Computed values

Formula; Space group; Case; Functional; Remark; Result
tetragonal Hf3Fe2Ni; I4/mmm, no. 139; -; HSE06; -; density of states within about 0.4 eV of the Fermi energy 0.436 states/eV per atom
hexagonal GdPd2Ga3; P6/mmm, no. 191; -; HSE06; without LO-TO splitting; top zone-centre optical mode 266 cm^-1
trigonal ZrSn2PtS8; P3m1, no. 156; +3% strain applied along the [1-100] axis; HSE06; -; computed minimum direct band gap 1.963 eV
orthorhombic La2Pt3Hg3; Amm2, no. 38; -; MS2; doubtful: it includes the strain energy of another functional's geometry; ΔEf -0.6 eV atom⁻¹
rhombohedral AgSbSe2; R-3m, no. 166; -; PBEsol; -; cell volume per atom 23 Å^3/atom
tetragonal Na6PNbS8; P-4m2, no. 115; -; SevenNet-l3i5 (machine-learned potential); -; cell volume per atom 41 Å^3/atom
monoclinic In2Ti2O7; C2/m, no. 12; -1% biaxial strain parallel to (001); B1WC; -; computed minimum direct band gap 4.727 eV
hexagonal LuCuO2; P63/mmc, no. 194; -; MACE-MPA-0 (machine-learned potential); -; bulk modulus B 127 GPa